First-principles data

compound	space group	system	method	remark	result
α-Al2O3	R-3c	interstitial Fe, charge 0, spin 1, about S6 symmetry, nucleus: O with 4 Al at 1.85 to 2.05 Å and 1 Fe at 2.13 Å, 2.13 Å from the atom with the most spin, mean of 6 alike	PBEsol on HSE06 geometries	-	a_iso(¹⁷O) -20.9 MHz; ¹⁷O dipolar hyperfine coupling T (A∥ = a_iso + 2T) -3.38 MHz; Voronoi spin population of the atom 0.027 electrons
H:Si0.5Ge0.5(100)-(2×1) with both atoms of every dimer singly H-terminated	-	C atom (bonded to 2 N, and to Si of the surface) of intact adsorbed 1,3-dimethylimidazol-2-ylidene, adsorbate coverage of 0.82 per nm²	HSE06 ΔSCF on r²SCAN+rVV10 geometries	one random arrangement of the alloy; at best metastable, as a reacted form is lower; a bond of the surface opens; less sure, as electrons probably drifted into a level that the hole pulls down	EB(C 1s) (adsorbate-free surface E_vac = 0, calibrated to one experimental line) 291.97 eV
amorphous HfO2 with 6.7×10¹⁴ OH/cm²	-	reaction O-H* + SiMe3(OMe) → O-SiMe3* + MeOH (SiMe3(OMe) = methoxytrimethylsilane), 1.19 nm² surface unit cell	ωB97M-V//r²SCAN+rVV10	not checked against measurements; one patch of a glass that a learned potential made	ΔE, separated reactants → adsorbed products -1.20 eV; reaction energy between isolated reactants and isolated products -0.39 eV; gaseous product desorption energy 0.81 eV
MoOCl4* → MoOCl3* + Cl* on Mo(321)	-	-	r²SCAN+rVV10//rev-vdW-DF2	this method puts whole depositions too far uphill	reaction energy for separately adsorbed reactants and products -1.78 eV